r²SCAN+rVV10 run on CoAl(110)/Pca2_1-HfO₂(001)/CoAl(110) heterostructure under short-circuit boundary conditions, 8 cation planes thick, CsCl-type CoAl strained to fit the film, abrupt single-domain model, polarization counted from cubic fluorite, at the interface that the polarization points away from (remark: not checked against measurements; the electrode is strained by up to 7.3%) finished: 2D density of Hf(film)···Al(electrode) close contacts = 16.6 per nm², minimum distance between Hf in the film and Al in the electrode = 2.92 Å, mean contact distance between the film's hafnium and the electrode's aluminum atoms = 3.24 Å, 2D density of Hf(film)···Co(electrode) close contacts = 10.2 per nm², minimum distance between Hf in the film and Co in the electrode = 3.14 Å, mean contact distance between the film's hafnium and the electrode's cobalt atoms = 3.23 Å